Task: estimate the HSE06 with spin–orbit coupling result for CB electrons in Na₃Rh(NO₂)₆ (No. 166) (remark: The electrons are so heavy that they may hop rather than move in bands, which the calculation assumes).
Answer: thermoelectric power (TEP) at 600 K with doping of 1e+18 per cubic centimetre -827 μV/K, thermoelectric power (TEP) at 600 K with doping of 1e+19 per cubic centimetre -629 μV/K, thermoelectric power (TEP) at 600 K with doping of 1e+20 per cubic centimetre -430 μV/K and thermoelectric power (TEP) at 600 K with doping of 1e+21 per cubic centimetre -228 μV/K

Task: estimate the r²SCAN result for rock-salt TiN (Fm-3m).
Answer: root-mean-square displacement of Ti along one axis at 0 K 0.039 angstrom and root-mean-square displacement of N along one axis at 0 K 0.049 angstrom

Q: What does r2SCAN and HSE06 give for Ag₃ZnF₈ (No. 8)?
A: The static k value is 7.8.

Q: What does r2SCAN with spin–orbit coupling give for holes in the valence band of YAl₃O₆ (No. 15)?
A: The thermoelectric power (TEP) at 300 K with doping of 1e+18 per cubic centimetre is 670 μV/K, the thermoelectric power (TEP) at 300 K with doping of 1e+19 per cubic centimetre is 472 μV/K, the thermoelectric power (TEP) at 300 K with doping of 1e+20 per cubic centimetre is 275 μV/K and the thermoelectric power (TEP) at 300 K with doping of 1e+21 per cubic centimetre is 97 μV/K.

Q: What does r2SCAN with spin–orbit coupling give for holes in the valence band of w-BN (No. 186)?
A: The peak thermoelectric power factor per relaxation time at 300 K is 8.7 ×10¹⁰ W/(m K² s), the peak thermoelectric power factor per relaxation time at 600 K is 24 ×10¹⁰ W/(m K² s) and the peak thermoelectric power factor per relaxation time at 900 K is 49 ×10¹⁰ W/(m K² s).

Task: estimate the r2SCAN with spin–orbit coupling result for InSiP₃ (No. 62) (remark: The undoped crystal's own electrons and holes change the coefficient by 10 μV/K or more up to 10¹⁸ per cm³ at 300 K, up to 10¹⁹ at 600 K and up to 10²⁰ at 900 K, and the second set's often at heavier doping and lower temperature too. Those values, of which some even have their sign reversed, hang on the gap, and on giving electrons and holes the same relaxation time. r2SCAN usually makes a gap too narrow. HSE06 gives these bands a gap of 0.50 eV).
Answer: intrinsic electrical conductivity divided by the relaxation time at 300 K 0.069 ×10¹⁸ per Ω m s, intrinsic electrical conductivity divided by the relaxation time at 600 K 0.98 ×10¹⁸ per Ω m s and intrinsic electrical conductivity divided by the relaxation time at 900 K 3.1 ×10¹⁸ per Ω m s

Q: What does r²SCAN give for CaY₂O₄ (No. 62)?
A: The calcium phonon band centre is 190 1/cm, the yttrium phonon band centre is 198 1/cm and the oxygen phonon band centre is 376 1/cm.

Q: What does r2SCAN+U give for NaZr2VF11 (C2/m)?
A: The percentage change in lattice constant a for a volume change of 1% is 0.28, the per cent change in b-axis length for a unit-cell volume change of 1 per cent is 0.40 and the Δc/c0 in percent at a ΔV/V0 of 1% is 0.22.